Computed values

Task: estimate the DFT (PBEsol) result for ScGe2 (scandium digermanide) (Cmcm) (+3.6% uniaxial strain along [001]).
Answer: mean atomic volume 18.1 Å³/atom

Task: estimate the DFT (r2SCAN) result for Au (gold) (+1.5% uniaxial strain along [111]) (remark: doubtful: the cell may not be fully relaxed).
Answer: electrical resistivity at 300 K 2.9 μΩ·cm
Experimentally, unstrained Au (Fm-3m) has a resistivity of 2.35 μΩ cm (bulk).

Q: What does WC give for YCuAs (P-6m2)?
A: The DOS within ~0.2 eV of EF is 0.489 states/eV per atom and the average Fermi velocity is 4.547 10⁵ m/s.

Task: estimate the PET-MAD-S 1.6+D3(BJ) (machine-learned potential) result for LaFBr2 (P6_3/mmc) (-1.5% uniaxial strain along [11-20]).
Answer: mean atomic volume 26.5 Å³/atom

Q: What does DFT (PBEsol) give for Cs2RbBr3 (P-3m1)?
A: The electron band mass is 0.36 m_0.

Task: estimate the hybrid DFT (HSE06) result for Sn3Ge2SiN8 (R3m) (at 1.5 GPa).
Answer: mean atomic volume 11.0 Å³/atom

Task: estimate the rigid-ion Morse (force field) result for Mg3NiO4 (Pm-3m) (+1.5% uniaxial strain along [110]).
Answer: frequency of the highest optical mode at Γ in the computed cell 694.4 cm⁻¹, energy relative to the unstrained structure 1.687 meV per atom and applied uniaxial stress (σ > 0 for tension) 3.777 GPa

Q: What does vdW-DF2 give for ScAgTe2 (P-3m1)?
A: The computed minimum direct band gap is 0.994 eV.

Task: estimate the hybrid DFT (HSE06) result for YSeO3F (P2_1/m) (-1.5% uniaxial strain along [100]).
Answer: computed minimum direct band gap 5.645 eV

Task: estimate the mBEEF result for MgTiTeO6 (P312).
Answer: enthalpy of formation -2.34 eV/atom

Task: estimate the PET-OMat-S (machine-learned potential) result for LaAlSe2 (Pmn21).
Answer: bulk modulus B 53 GPa

Task: estimate the DFT-LDA result for Sc3MgO (Pm-3m).
Answer: enthalpy of formation -1.45 eV/atom

Task: estimate the BLYP result for VPd2Zn (P4/mmm).
Answer: enthalpy of formation -0.34 eV/atom

Q: What does rVV10 give for Mo4S3SeTe4 (P3m1) (-1.6% biaxial strain in the (0001) plane)?
A: The mean atomic volume is 22.0 Å³/atom.

Q: What does hybrid DFT (HSE06) give for ZrTa2Rh9 (P-3m1)?
A: The mean atomic volume is 14.5 Å³/atom.

Q: What does DFT (r2SCAN) give for Fe2Ni2Ga (R-3m) (on the lattice of Fe2Ni2Al)?
A: The minimum optical phonon frequency ω_min at the Γ point (imaginary modes negative) is 178.1 cm⁻¹.

Q: What does DFT (PBEsol) give for AgPt2Cu (Pmmm)?
A: The DOS within ~0.2 eV of EF is 0.938 states/eV per atom, the average Fermi velocity is 3.816 10⁵ m/s, the GH is 46.23 GPa, the modulus of elasticity (Hill average) is 129.0 GPa, the isotropic Poisson ratio (VRH) is 0.395 and the longitudinal wave velocity of the polycrystalline aggregate is 4.083 km/s.

Q: What does HSE06+D3(BJ) give for GaTe (gallium monotelluride) (Cm)?
A: The computed electronic band gap is 0.72 eV.
Experiment gives GaTe (C2/m) a band gap of 1.8 eV (0 K).

Q: What does DFT (PBEsol) give for Ba4ZnCd (Cmmm) (-1.5% biaxial strain in the (001) plane)?
A: The DOS within ~0.2 eV of EF is 1.062 states/eV per atom, the energy relative to the unstrained structure is 1.996 meV per atom and the mean in-plane stress (negative in compression) is -0.516 GPa.

Task: estimate the HSE06+D3 result for CCl4 (carbon tet) (I-42m) (remark: without LO-TO splitting).
Answer: highest phonon wavenumber at q = 0 (without LO–TO splitting) 769 cm⁻¹

Q: What does DFT (PBEsol) give for Sr2OsH6 (Fm-3m)?
A: The frequency of the highest optical mode at Γ in the computed cell is 1896 cm⁻¹.

Q: What does rev-vdW-DF2 give for ZrNbSi2As2 (P4mm)?
A: The DOS within ~0.2 eV of EF is 0.279 states/eV per atom.

Q: What does DFT (PBEsol) give for PNO (Cc) (remark: without LO-TO splitting)?
A: The highest phonon wavenumber at q = 0 (without LO–TO splitting) is 1280 cm⁻¹.

Task: estimate the LDA+U result for SrFe2O6 (P-31m) (remark: not the ground state).
Answer: largest local magnetic moment (spin contribution) 2.932 μB

Task: estimate the r2SCAN+D3(BJ)-ATM result for CdHgC4N4SeS3 (P1).
Answer: mean electronic dielectric constant ε∞ 3.450 and directionally averaged long-wavelength refractive index 1.857

Q: What does vdW-DF3-opt2 give for L12 Cu3Al (Pm-3m)?
A: The DOS within ~0.2 eV of EF is 0.296 states/eV per atom and the average Fermi velocity is 10.67 10⁵ m/s.

Q: What does rev-vdW-DF2 give for SrCaRu2Si2 (P4mm)?
A: The DOS within ~0.4 eV of EF is 0.449 states/eV per atom.

Task: estimate the DFT-LDA result for Ag2CuIn (P4/mmm).
Answer: mean atomic volume 15.8 Å³/atom

Task: estimate the DFT (PBEsol) result for PbTe3 (P4/mmm) (on the lattice of SnTe3).
Answer: minimum optical phonon frequency ω_min at the Γ point (imaginary modes negative) 31.64 cm⁻¹

Task: estimate the PET-MAD-S 1.6 (machine-learned potential) result for Cs2Na2SeTe (P4mm).
Answer: mean atomic volume 36.7 Å³/atom

Q: What does TM give for CdBeZn2S4 (P3m1) (remark: doubtful: the cell isn't fully relaxed)?
A: The enthalpy of formation is -0.74 eV/atom.

Q: What does TM give for Y2CN2O2 (P-3m1)?
A: The mean atomic volume is 13.9 Å³/atom.